Calculated properties

We ran r²SCAN+U on Pt2CrTiO6 in C2/m (remark: the magnetic order is undecided) and found that its total magnetic moment per atom is 0.3 μB per atom.
We ran r²SCAN+U on Mo2O5 (molybdenum(V) oxide) in Cccm and found that its total magnetic moment per atom is 0.0 μB per atom.
When HfFe4Si2 in Pnnm is calculated with DFT-r2SCAN (remark: the magnetic order is undecided), the total magnetic moment per atom is 0.0 μB per atom.
We ran r²SCAN+rVV10 on Ti2V3P5 in C2221 and found that its total magnetic moment per atom is 0.0 μB per atom.
When V3In in Pm-3n is calculated with DFT-PBEsol (remark: the magnetic order is undecided), the total magnetic moment per atom is 0.1 μB per atom.
We ran DFT-HSE06 on MgCd2Te3 in Cmc2_1 and found that its total magnetic moment per atom is 0.0 μB per atom.
When AcCo2Si2 in I4/mmm is calculated with DFT-r2SCAN (remark: the magnetic order is undecided), the total magnetic moment per atom is 0.0 μB per atom.
We ran r²SCAN+rVV10 on Ru2AgP3 in Pmn2_1 (remark: the magnetic order is undecided) and found that its total magnetic moment per atom is 0.0 μB per atom.
We ran DFT-r2SCAN on CaSO4 (calcium sulphate) in I4_1/a and found that its total magnetic moment per atom is 0.0 μB per atom.
We ran DFT-r2SCAN on SrCaFe3RuSi4 in P4/nmm (remark: the magnetic order is undecided) and found that its total magnetic moment per atom is 0.0 μB per atom.
We ran r²SCAN+U+rVV10 on CoSnO4 in Pnma (remark: the magnetic order is undecided) and found that its total magnetic moment per atom is 0.2 μB per atom.
We ran DFT-r2SCAN on Cu7O3 in R-3 and found that its total magnetic moment per atom is 0.0 μB per atom.
We ran DFT-HSE06 on NaInS2 in R-3m and found that its total magnetic moment per atom is 0.0 μB per atom.
We ran DFT-r2SCAN on MoSi2 in Fddd and found that its total magnetic moment per atom is 0.0 μB per atom.
We ran DFT-r2SCAN on Cr2CoGa in Immm and found that its total magnetic moment per atom is 0.0 μB per atom.
We ran DFT-PBEsol on CoTiN in P4/nmm (remark: the magnetic order is undecided) and found that its total magnetic moment per atom is 0.5 μB per atom.